{"compound": "AsBiMn2O6", "space_group": "Pnma", "method": "r2SCAN+U", "mass density [g/cc]": 5.82, "energy relative to competing phases [meV atom⁻¹]": 4}
{"compound": "AuPSn2", "space_group": "R-3m", "method": "r²SCAN", "bulk modulus K [GPa]": 78}
{"compound": "hexagonal FeInO3", "space_group": "P63/mmc", "method": "r2SCAN+U", "energy gain ΔE of the lowest spin order identified, collinear or noncollinear, vs. the candidate's own order [meV per magnetic atom]": 12.1, "stabilisation energy of non-collinear magnetic order at fixed crystal structure [meV per magnetic atom]": 16.2, "∠(Si, Sj) for the closest spins that are neither parallel nor antiparallel [°]": 120, "energy gain of noncollinear order over the lowest collinear state [meV per magnetic atom]": 12.1, "E(lowest coplanar or collinear) − E(noncoplanar) [meV per magnetic atom]": 0.0, "energy of the FM state above the lowest magnetic order (collinear or noncollinear) [meV per magnetic atom]": 202}
{"compound": "CdSeTeZn", "space_group": "R3m", "method": "G₀W₀@r2SCAN (with r2SCAN's spin-orbit coupling added)", "calculated lowest direct G₀W₀ quasiparticle gap including SOC [eV]": 1.68, "calculated minimum direct gap minus fundamental gap from G0W0 with spin-orbit coupling [eV]": 0.00}